DFT results

The Be-vacancy pair (BeGa–VAs) in GaAs (M_tot = 0 μ_B at q = +2, M_tot = 1 μ_B at q = +1) was studied in DD-r2SCAN (remark: one charge is never the lowest (negative U); such values missed their lab check), where its Eem for electron capture at q = +2 (vertical, if radiative) equals 0.52 eV and its vertical hole photoionization energy of the defect in charge state +2 equals 0.83 eV.
Within PBEsol on r2SCAN geometries, vacancy-assisted Cd migration in WC (#187) (W-site substitutional–vacancy pair, vacancy also on the W site) (remark: the same calculation in r2SCAN missed its lab check) is found to have a Q at fixed vacancy concentration of 3.24 eV.
Within RPBE, Os (P63/mmc) (in tension along [10-10], other stresses relaxed) (remark: not checked against measurements; in r2SCAN an instability sets in before the peak) is found to have an engineering strain corresponding to the ideal tensile strength of 16.2 %.
Within RPBE on rescaled rev-vdW-DF2 geometries, the γ-TiAl(110) slab with one Rh-for-Al substitution 5.5 Å from its Al-terminated surface (Miller indices refer to the four-atom cell) (remark: the same calculation in rev-vdW-DF2 missed its lab check on pure metals) is found to have an E_sub (Rh replacing Al, solid Rh and Al as references) of -0.60 eV.
A substitutional Ga impurity at the Ta site (GaTa) in TaN (#189) (most stable of the symmetry-inequivalent sites, chemical-potential limits from the pure elements or the onset of spontaneous vacancies, other compounds neglected) was studied in r²SCAN (remark: not checked against measurements; may not be converged with the cell's size), where its Ga impurity formation energy in the Ta-rich limit, referenced to bulk Ga equals 3.28 eV and its Ga impurity formation energy in the N-rich limit, referenced to bulk Ga equals 0.58 eV.
Within r2SCAN+rVV10, the band of the wag of CH2 bonded to C and O (mixed with the umbrella of CH3 bonded to C; 3 modes per cell) at the reacting site after the step O-H* + Hf(OEt)4 → O-Hf(OEt)3* + EtOH on α-cristobalite SiO2(101) with 4.9 single silanols per nm² (1.6 nm² cell) (remark: such values missed their lab check in r2SCAN+rVV10; the product may have lower forms) is found to have a harmonic vibrational frequency of the band's lowest mode of 1391 1/cm and a harmonic frequency ω of the band's highest-frequency mode of 1398 1/cm.
an O vacancy near the interface of HfO₂ on SiO₂ on Si(110) (4.8 Å into the amorphous HfO2 from interface 2, the first interface of SiO2 with HfO2, total charge +1, reaction: H in the O vacancy → the vacancy + H on a nearby anion) was studied in HISS (remark: one path at one site in one model; not checked against measurements), where its forward reaction barrier equals 3.02 eV.
Within ωB97M-V/SMD//B3LYP-D4, the aqueous reaction of the HF₂⁻ ion with ZrF₃–OSi(OH)₃ (a molecular model of zirconium silicate) to cleave the Zr–O linkage (3 added explicit waters, c(etchant) = 1 mol/L, via initial addition of the new group to the metal) (remark: this method missed its lab check; includes the metal's uptake of water; the metal may hold too few waters; forms with a further bridge, which can be much lower, were left out) is found to have an electronic energy of the third intermediate relative to the separated reactants, with the bond whole and a new group other than water on the metal of -201.1 kJ mol⁻¹, an electronic energy of the fourth transition state (Zr–O bond breaking) with respect to the isolated reactants of -179.4 kJ mol⁻¹ and an electronic energy change from the isolated reactants to the product complex of -206.9 kJ mol⁻¹.
An O atom (bonded to 2 In and 1 Ga; 3.32 Å from the defect) at an O vacancy with one H 2.3 Å away (charge -1; as H on metal; the missing O was bonded to 1 In, 2 Ga and 1 Zn; the metals nearest to the vacant site are Ga at 1.6 Å, In at 1.7 Å, Ga at 2.5 Å, Zn at 2.6 Å and In at 3.7 Å) in amorphous In-Ga-Zn oxide (In:Ga:Zn = 1:2:1) was studied in LAK on r2SCAN geometries (remark: such values missed their lab check; a learned potential made the glass; metals trap two of the electrons, and in HSE06 such forms are almost never as stable as charge +1), where its C_Q (e²qQ/h) of ¹⁷O equals 3.90 MHz.
Within HSE06, the V_Se–Rh_Pt defect complex in free-standing 1L 1T-PtSe₂ is found to have a preferred charge state when the Fermi level lies at the middle of the band gap of 0.00 e, a stable charge state, max. of 1 e and a most negative stable charge state of -1 e.
Within HSE06, a substitutional Tc impurity at the Ga site in zinc-blende GaP (in its lowest form at each charge) (remark: a doubtful electronic state; not checked against measurements) is found to have an ε(+1/0) − E_VBM at ΔV/V = -1.5% (hydrostatic) of 0.227 eV, an ε(+1/0) − E_VBM at ΔV/V = +1.5% (hydrostatic) of 0.265 eV, a thermodynamic transition level +1/0 above the valence band edge for -2% biaxial strain on (001), in the most stable defect orientation of 0.161 eV, a thermodynamic transition level +1/0 above the valence band edge for +2% biaxial strain on (001), in the most stable defect orientation of 0.151 eV, an ε(+1/0) − E_VBM for the lowest-energy orientation under [110] uniaxial stress at -1% strain of 0.178 eV and an ε(+1/0) − E_VBM for the lowest-energy orientation under [110] uniaxial stress at +1% strain of 0.222 eV.
Within DD-PBE0 on HSE06 geometries, Zn on Al's site next to interstitial Cu in alpha-Al2O3 (R-3c) (charge +1, spin 1/2, about C1 symmetry, nucleus: O with 4 Al at 1.91 to 2.10 Å and 1 Cu at 1.97 Å, 1.97 Å from the atom with the most spin) is found to have an isotropic ¹⁷O HFCC of -31.2 MHz, a ¹⁷O dipolar hyperfine coupling T (A∥ = a_iso + 2T) of -12.0 MHz, a nuclear quadrupole coupling constant of ¹⁷O of 1.99 MHz and a spin density integrated over the atom's Voronoi cell of 0.060 electrons.
Within HISS, a Si vacancy near the interface of SiO2 on 4H-SiC(1-100) (2.1 Å into the 4H-SiC from interface 2, at a site bonded to 4 C) (remark: one site in one model; shallow levels aren't counted; the defect moves or rebonds away from this site; includes a wider rearrangement of the stack) is found to have an equilibrium charge state for EF = E_VBM of 4H-SiC of 2 e and a defect charge state with the Fermi level at the conduction band edge of 4H-SiC of -3 e.
Within ωB97M-V/C-PCM//B3LYP-D4, the aqueous cleavage of the Si-O bond of Si-OH at a corner of the cube Si8O12, whose other corners bear H (a cluster model of SiO2) by H3PO4 (3 further explicit waters, etchant at 1 mol/L, associative path) (remark: this method missed its lab check; a structure keeps a stray imaginary mode; the vibrations don't confirm a saddle) is found to have an effective activation Gibbs energy at 25 °C (maximum rise above the lowest preceding minimum, reactants included) of 84.3 kJ mol⁻¹ and a base-10 logarithm of the per-bond Eyring rate in s⁻¹ at 25 °C and an etchant concentration of 1 mol L⁻¹ of -2.0.
An ordered monolayer of the carboxylic acid C3H6O2 (R-COOH → RCOO* + ½ H2, R = ethyl) on bare Rh(111) (4.02 molecules per nm², 1 per cell) was studied in r2SCAN+rVV10 on rev-vdW-DF2 geometries (remark: not checked against measurements), where its SAM formation energy per molecule vs the unfunctionalized surface and gas-phase precursor (negative if exothermic) equals -1.20 eV and its work function Φ of the uncoated substrate equals 5.24 eV.
gaseous Fe(iPr-amd)2⁺ (sextet, cation of: bis(N,N'-diisopropylacetamidinato)iron) was studied in PBE0-D3(BJ)//ωB97X-D3(BJ), where its ΔE_elec (quartet − sextet) equals 0.34 eV.
A Ga atom (bonded to 4 O at 1.81 to 1.94 Å) in amorphous In-Ga oxide (In:Ga = 1:5) (defect-free, quenched sample 7) was studied in HSE06 on r2SCAN geometries (remark: such values missed their lab check; a learned potential made the glass), where its gallium-71 quadrupolar coupling C_Q equals 17.5 MHz.
La/W co-substituted Pca2₁ ZrO₂ (La on 12.5% of cation sites, W on 6.25% of cation sites) (stress-free, Zr₂₆La₄W₂O₆₄ SQS supercell, one configuration) was studied in r2SCAN+rVV10, where its effective coordination number of lanthanum equals 6.8, its d_mean(La), bond length equals 2.388 Å, its effective coordination number of zirconium equals 6.5, its d_mean(Zr), bond length equals 2.145 Å, its effective coordination number of tungsten equals 5.2 and its d_mean(W), bond length equals 1.907 Å.
Within r2SCAN+rVV10, wurtzite Al₀.₇₅Sc₀.₂₅N with 8.33% Ca and 8.33% Ti on the cation sublattice (stress-free, Al₂₈Sc₁₂Ti₄Ca₄N₄₈ SQS supercell, one configuration) is found to have a mean Bader net atomic charge on scandium of 1.89 e.
The F-Nb pair (FO–NbZr) in monoclinic ZrO₂ (#14) (charge 0, spin 1, on the O site with 3 Zr at a mean 2.09 Å, about C1 symmetry, nucleus: O with 3 Zr at 2.14 to 2.24 Å and 1 Nb at 2.18 Å, 2.18 Å from the atom with the most spin) was studied in HSE06, where its smallest-magnitude principal value of the ¹⁷O hyperfine tensor equals 0.08 MHz, its ¹⁷O principal hyperfine coupling constant (middle by magnitude) equals 1.55 MHz, its largest-magnitude principal value of the ¹⁷O hyperfine tensor equals 5.39 MHz and its A_iso^core(¹⁷O) equals 0.96 MHz.
Within ωB97M-V/SMD//B3LYP-D4, the aqueous cleavage of the Si-P bond of SiF3-PH2 (a cluster model of phosphorus-doped silicon) by F⁻ (with 3 extra explicit water molecules and 1 M etchant, via an associative route) (remark: this method missed its lab check) is found to have a gas-phase ΔEel part of the activation Gibbs energy at 25 °C of 164.1 kJ mol⁻¹, an implicit solvation term in ΔG‡ (25 °C) of -106.4 kJ mol⁻¹, a ΔZPE‡ at 25 °C of -8.1 kJ mol⁻¹, a thermal correction to ΔH‡ at 25 °C (ZPE not included) of -7.8 kJ mol⁻¹ and an entropic contribution (−TΔS‡) to the Gibbs free energy of activation at 25 °C of 17.4 kJ mol⁻¹.
[Sn(C₂H₄NO₂)(OH)(H₂O)](aq) (distorted seesaw, singlet, ligand bound by 1 amine N and 1 carboxyl O; ligand, in any protonation state: glycinate) was studied in B3LYP-D4/C-PCM with no outer waters, where its highest harmonic frequency equals 3836 1/cm.
Within r2SCAN+rVV10, the reaction O-H* + O-AlMeCl* → (O)2AlCl* + CH4 (later ligand exchange; following O-H* + AlMe2Cl → O-AlMeCl* + CH4; the grafted Al is bonded to one O and two OH of the surface) on amorphous Ta2O5 with 4.7 OH per nm² (1.27 nm² cell) (remark: one patch of a glass that a learned potential made) is found to have a ZPE contribution to the activation energy of -0.09 eV and a zero-point energy correction to the reaction energy to the separated products of -0.03 eV.
Within HSE06, the Y-Cu pair (Y_{Hf}–Cuᵢ) in baddeleyite-type HfO₂ (charge +1, spin 1/2, about C1 symmetry, nucleus: O with 1 Cu at 1.91 Å and 3 Hf at 2.13 to 2.19 Å, 1.91 Å from the atom with the most spin) is found to have a smallest-magnitude principal value of the ¹⁷O hyperfine tensor of -16.3 MHz, a ¹⁷O principal hyperfine coupling constant (middle by magnitude) of -16.4 MHz, a largest-magnitude principal value of the ¹⁷O hyperfine tensor of -66.8 MHz and an A_iso^core(¹⁷O) of 13.4 MHz.